Computed values

- low-density amorphous InGaZnO4 (5.24 g/cm³), In atom (neighbours O at 2.06, 2.13, 2.17, 2.18, 2.28 and 2.42 Å; nearest metal In at 3.28 Å; 4.45 Å from the defect) at an O vacancy (charge +1; the missing O was bonded to 2 In and 2 Zn; nearest metals In at 1.8 Å, In at 2.1 Å, Zn at 2.2 Å, Zn at 2.3 Å and Ga at 3.4 Å): r²SCAN (remark: a learned potential made the glass; this form is never the stable one in HSE06) s-like net spin within the atom's PAW radius 0.002 electrons, on-site p spin magnetisation within the PAW radius 0.002 electrons, spin-up minus spin-down d occupation in the atom's PAW sphere 0.001 electrons